Simulation summary

* clean InN(10-10), reaction Mg (adatom) + In (top layer) → Mg (top layer) + In (adatom) (incorporation of an adatom), 1.61 nm² cell: r2SCAN+rVV10 average Mg-surface bond length for an adsorbed Mg atom 2.04 Å, average Mg–substrate bond length for Mg incorporated in the top layer 2.02 Å
* clean (112̄0)-oriented GaN surface, reaction Mg (adatom) + Ga (top layer) → Mg (top layer) + Ga (adatom) (incorporation of an adatom), A = 1.14 nm² per surface cell: r2SCAN+rVV10 average Mg-surface bond length for an adsorbed Mg atom 2.74 Å, average Mg–substrate bond length for Mg incorporated in the top layer 2.03 Å